Computed values

| Formula | Space group | Functional | Atomic volume [Å³/atom] |
|---|---|---|---|
| TlBi₂In₃S₉ | #11 | HSE06+D3 | 23 |
| RbPd2 | Cmcm | DFT-r2SCAN | 24 |
| LiSc₃Pd₂ | #227 | DFT-r2SCAN | 18 |
| GaAlN2 | R3m | DFT-HSE06 | 11 |